Q: What does DFT (r2SCAN) give for tetragonal Ba2IrScO6 [P4/mmm] (ordering with P4/mmm symmetry, 67% of pairs unlike) (remark: doubtful)?
A: The spin polarisation near the Fermi level is -57.28 %.